First-principles data

A pair made of tungsten at the hafnium position and silicon at the hafnium position in ordered Hf0.5Zr0.5O2 (No. 7) (polar orthorhombic phase, Hf and Zr in alternate (001) planes, charge -1, spin 3/2, about C1 symmetry, nucleus: W with 6 O at 2.06 to 2.18 Å, part of the defect and with the most spin) was studied in HSE, where its net spin within the atom's Voronoi cell equals 2.202 electrons, its atomic s spin population ρ_s (PAW sphere) equals 0.132 electrons, its N_p↑ − N_p↓ in the atom's PAW sphere equals 0.006 electrons, its atomic d spin population ρ_d (PAW sphere) equals 2.024 electrons and its f-orbital spin population in the atom's PAW sphere equals 0.002 electrons.
Within HSE, copper at the germanium position in tetragonal germanium oxide (charge 0, spin 3/2, about Cs symmetry, nucleus: Cu with 6 O at 1.90 to 1.98 Å, part of the defect and with the most spin) (remark: not checked against measurements) is found to have a ⁶³Cu quadrupole coupling constant C_Q of 12.1 MHz and an asymmetry parameter η of 0.45.
Within r2SCAN+rVV10, the etch step *GaF + F2(g) → *GaF-F + F (on 1 As), where F is shared with Ga (F2 splitting its F-F bond; once the site has reacted with 1 F2) on adsorbate-free GaAs(110) (supercell cross-section 1.35 nm²) (remark: not checked against measurements; a barrierless path may exist; a higher saddle may lie on the way; a lower path may exist; the molecule first splits at other atoms; the saddle covers only a later part of the step; the saddle covers only part of the step) is found to have a ΔE‡_rev of 0.04 eV.
Within r2SCAN with half a core hole, an O atom (of a hydroxyl; neighbours In at 2.19 Å (which has 6 O), In at 2.32 Å (6 O), In at 2.43 Å (7 O); H at 0.976 Å; 0.98 Å from the defect) at interstitial H (charge +1; as a hydroxyl; nearest metals In at 2.4 Å, In at 2.7 Å, In at 2.7 Å, In at 2.8 Å and In at 2.8 Å) in In2O3 in the amorphous phase (remark: such values missed their lab check; a learned potential made the glass) is found to have a shift in the O K-edge absorption threshold with respect to the same atom without the defect of 2.27 eV and an O K-edge NEXAFS centroid shift referenced to the same atom without the defect of 1.68 eV.
The recoil ejection of Al from the surface of clean Al(100) surface after addition of 12.6 F/nm² (kick along the outward normal to the Al atom, which has 6 Al-F and 2 Al-Al bonds to the surface and lies 1.16 Å below the highest atom, 1.27 nm² cell at 0 K) was studied in r2SCAN+rVV10 on r2SCAN geometries (remark: the same calculation in r2SCAN missed its lab check on differences between elements' cohesive energies), where its rigid dissociation energy for loss of neutral Al (no atoms relaxed) equals 12.90 eV.
A pair made of a native nitrogen interstitial and hafnium at the aluminum position in AlN (aluminium nitride) (charge 0, atom: Hf with 6 N at 2.03 to 2.86 Å, part of the defect) was studied in r2SCAN ΔSCF (remark: such values missed their lab check, which had only other elements; the frozen core may make Hf's shifts 10 to 20% too large), where its Hf 4f BE shift referenced to the hafnium-on-aluminum defect with charge +1 equals -1.17 eV, its Hf 4f BE shift due to initial-state effects, relative to the Hf-on-Al defect at q = +1 equals -1.14 eV and its final-state relaxation contribution to the Hf 4f BE shift (reference: Hf on the Al sublattice at charge +1) equals -0.03 eV.
Within rev-vdW-DF2//r2SCAN+rVV10, ZrCl4 adsorbed on H-terminated Ge(110), with one H on each top Ge atom (adsorbed as the whole molecule, 0.74 per square nanometre) (remark: not checked against measurements) is found to have an E_ads (negative for stable adsorption) of -0.36 eV.
gaseous GeF(OH)3 (name: fluorotrihydroxygermane) was studied in binary-encounter-Bethe (BEB) theory on G0W0 levels//ωB97X-D3(BJ) (remark: not checked against measurements), where its electron-impact total ionization cross section (TICS) at 15 eV equals 0.409 Å², its electron-impact total ionization cross section (TICS) at 20 eV equals 2.08 Å², its electron-impact total ionization cross section (TICS) at 30 eV equals 5.09 Å², its electron-impact total ionization cross section (TICS) at 50 eV equals 8.15 Å², its electron-impact total ionization cross section (TICS) at 70 eV equals 9.25 Å² and its electron-impact total ionization cross section (TICS) at 100 eV equals 9.57 Å².
the reaction CHCHCHCHCCH* → CHCHCCHCCH* + H* on Ir(100) was studied in optB88-vdW//rev-vdW-DF2 (remark: the same calculation in rev-vdW-DF2 missed its lab check), where its E_TS − E_IS, with the adsorbed reactant as initial state equals 0.78 eV.
The reaction MeOH → OMe* + H* (dissociative adsorption) on bare alpha-quartz SiO2 (0001) with bridging-oxygen (siloxane) termination (slab area 1.44 nm² per cell) was studied in RPBE//r2SCAN+rVV10 (remark: not checked against measurements), where its E_product − E_separated reactants at the lowest-energy site found equals -0.39 eV.
Within RPBE on r2SCAN geometries, aluminum at the silicon position in Ni2Si (dinickel silicide) (No. 62) (element-rich limits at μ_i = μ_i(pure element) or where a vacancy formation energy reaches zero, other compounds neglected) (remark: not checked against measurements) is found to have a solution energy of Al under Ni-rich conditions, relative to bulk Al of -1.61 eV and a solution energy of Al under Si-rich conditions, relative to bulk Al of -0.07 eV.
Within HSE06 ΔSCF, an O atom (bonded to 1 Si at 1.60 Å and 1 Ga at 1.84 Å with an angle of 130°; 5.0 Å from the defect's centre; 0.9 Å into the amorphous SiO2 from the interface) at an N vacancy (charge +1; 3.4 Å into the GaN from the interface) in a stack of SiO2/GaN(1-100) (remark: atoms' shifts narrowly missed their lab check; one small model of the interface) is found to have an O 1s chemical shift from the average binding energy in the bulk-like region of the amorphous SiO2 in the absence of the defect of -0.65 eV.